Calculated properties

Formula	Symmetry	Case	Functional	Remark	Result
WSe2 doped to 10^20.56 cm⁻³ with niobium and grown at 650 °C with the anion chemical potential a fraction 0.3 of the way from the anion-poor to the anion-rich limit	-	-	VASP (PBEsol)	an upper limit	log₁₀ of the charge carried by compensating defects in e per cm³ 12
BiInF8	#180	-	r2SCAN+rVV10	or more	hole effective mass in the heaviest direction 50 m_e
Ra2Pd3Tl	#8	-	r²SCAN	-	V/N 28.8 Å³/atom
LaCd3P3	#194	-	r2SCAN+rVV10	-	ΔE vs. competing phases -52 meV atom⁻¹
ZrCuSiAs	P4/nmm	-	r²SCAN	-	volumetric mass density 6.63 g/cc; ΔE vs. competing phases 15 meV atom⁻¹; E_coh 4.95 eV/atom; density of states at the Fermi energy 0.16 per eV per atom
CaScAg2	#225	-	PBE	-	net magnetization 0.00 μB per atom
Ba2ZnN2	#139	(110) slab	r2SCAN+rVV10	-	electron affinity calculated with the slab's functional 2.25 eV; ionization energy calculated with the slab's functional 2.91 eV
CsSrH3	Pm-3m	-	HSE06	-	calculated lowest direct bandgap 3.83 eV
Ni2RhPd2	#107	-	r²SCAN	-	maximum local magnetic moment 1.04 μ_B; magnetisation μ_0M 0.63 T; Fermi-level spin polarization magnitude 67 %; ferromagnetic stabilization energy relative to the lowest competing magnetic order 10 meV per magnetic atom
10 µm wurtzite BP layer with a doping concentration of 1×10¹⁶ cm⁻³	-	-	VASP (PBE)	-	V_BR 261 V; maximum electric field at breakdown 1.02 MV/cm; electron drift velocity at the onset of breakdown 1.03 10⁷ cm/s; threshold energy for hole-initiated impact ionization 3.14 eV
Au/Pd(100) (T = 273 K, F = 0.001 ML/s)	-	-	PBE	-	terrace migration energy E_m 0.594 eV; step-down barrier E_down 0.502 eV
BaPtAl	#129	(001) slab	r2SCAN+rVV10	-	work function 2.13 eV
YNi4Ge2	P42/mnm	-	r²SCAN	-	V/N 13.9 Å³/atom
Ba2Y2Pd3Pt	#25	(001) slab	r²SCAN	-	surface energy 0.21 J/m2
CuPt6S14	#2	-	r²SCAN	-	volumetric mass density 6.68 g/cc; ΔE vs. competing phases 62 meV atom⁻¹; E_coh 4.13 eV/atom
Hf5Sn3H8	P-3m1	-	r²SCAN	-	volumetric mass density 10.21 g/cc; ΔE vs. competing phases 55 meV atom⁻¹; E_coh 4.16 eV/atom; density of states at the Fermi energy 0.40 per eV per atom